Formula & Symmetry & System & Theory & DOS near E$_{F}$ (about ±0.2 eV) [states/eV per atom] & Energy relative to the unstrained structure [meV atom⁻¹] & Mean in-plane stress σ$_{∥}$ (positive = tensile) [GPa] \\
\hline
Ti2S3Se & P3m1 & -0.75% biaxial strain in the (0001) plane & rev-vdW-DF2 & 0.218 & 1.170 & -1.132 \\